- Co (space group No. 194), cleavage fracture on a (0001) plane decorated with Se_Co substitutional defects, selenium sheet concentration 4.78/nm², equivalent to 1 in every 4 primitive planar cells, neutral supercell, split at an interlayer distance of 1.98 Å: r2SCAN on rescaled PBEsol geometries (remark: not checked against measurements) change in the work of rigid separation from the pure host value, per selenium atom -2.09 eV, critical cleavage stress σc for rigid separation, estimated at the PBEsol peak-stress opening 21.4 GPa, relative change in peak traction with respect to the pure crystal, estimated at the PBEsol peak opening -38.4 %